{"formula": "amorphous InGaZnO₄", "case": "O atom (bonded to 2 In and 2 Ga; 3.59 Å from the defect) at interstitial H (charge -1; as H on metal; nearest metals Ga at 1.7 Å, Zn at 1.7 Å, Zn at 2.7 Å, Ga at 3.3 Å and Ga at 3.3 Å)", "xc": "LAK on r2SCAN geometries", "remark": "such values missed their lab check; a learned potential made the glass; usually not the lowest form at this charge; includes a lasting rearrangement of the glass", "quadrupole coupling C_Q of ¹⁷O [MHz]": 2.46}
{"formula": "amorphous multicomponent oxide with In, Ga and Zn cations in a mole ratio of 3:1:1", "case": "O atom (bonded to 3 In at 2.08 to 2.17 Å), quenched, defect-free, sample ID 5", "xc": "LAK on r2SCAN geometries", "remark": "such values missed their lab check; a learned potential made the glass", "quadrupole coupling C_Q of ¹⁷O [MHz]": 4.55}
{"formula": "polar orthorhombic (Pca21) HfO2 with Sn on 6.25% of the cation sites", "case": "(111) film at 0% biaxial strain, one quasi-random Hf30Sn2O64 cell, uniform polarization reversal with oxygen crossing the cation planes, through Pbcm", "xc": "r2SCAN+rVV10", "remark": "this method missed its lab check; real films switch at far lower fields", "intrinsic coercive field from the path's steepest slope (forward) [MV/cm]": 17.2, "intrinsic coercive field from the path's steepest slope (backward) [MV/cm]": 17.5}
{"formula": "Cl/NH-terminated β-Si₃N₄(0001) (6.0 Cl/nm², 6.0 NH/nm²)", "case": "etch step (*N)2(*NH)SiCl + HF(g) + HF(g) → (*N)2SiClF + *NH2 + HF(g) (HF breaking the Si-N back bond (to *NH), with a second HF as the proton's relay), A_cell = 1.50 nm²", "xc": "r2SCAN+rVV10", "remark": "not checked against measurements", "co-adsorption energy of both molecules before reaction (negative if bound) [eV]": -0.59}
{"formula": "tantalum", "sg": "Im-3m, No. 229", "case": "germanium atoms randomly occupying tantalum lattice sites, c = 12.0/100 per lattice site", "xc": "LDA on PBEsol geometries", "density of states at the Fermi level [states/(eV atom)]": 0.94}
{"formula": "free-standing Hf₀.₅Zr₀.₅O₂ slab (parent phase: polar orthorhombic Pca21, orientation: (101), cation layers: 6)", "case": "c as the polar axis, Hf and Zr alternating plane by plane, 1 by 2 supercell of area 74 Å² with 1 O²⁻ shifted to its positive face from its negative face", "xc": "r2SCAN+rVV10", "remark": "not checked against measurements; the bare film is only metastable", "energy change from the bare film (per pair of charges put on the faces, negative if favorable) [eV]": -0.989, "change in ionisation energy from the bare film (from the bulk band edge, mean of both faces) [eV]": -0.23}
{"formula": "Os₂Al₃", "sg": "I4/mmm, No. 139", "case": "unsupported Ø 1.18 nm nanowire with [110] axial orientation, made, modeled as a periodic Al₂₁Os₁₄ cell of 35 atoms", "xc": "PBEsol on rescaled r2SCAN geometries", "remark": "this method missed its lab check on elements' work functions; partly reconstructed from the ideal cut", "work function [eV]": 4.32}
{"formula": "amorphous gallium-zinc oxide (2:1 Ga:Zn)", "case": "O atom (bonded to 2 Ga and 1 Zn at 1.87 to 2.02 Å) (the lower in coupling of 2 such), quenched, defect-free, sample ID 8", "xc": "r2SCAN with semicore states", "remark": "such values missed their lab check; a learned potential made the glass; the sign means little, as η is near 1", "quadrupole coupling C_Q of ¹⁷O [MHz]": 3.31}